Calculated properties

Calculations on hexagonal LuSc7Te (space group P-6) with WC (remark: doubtful: it includes the strain energy of another functional's geometry) yield an enthalpy of mixing ΔH_mix from the P-62m end members Lu8Te and Sc8Te of 7.865 meV per atom.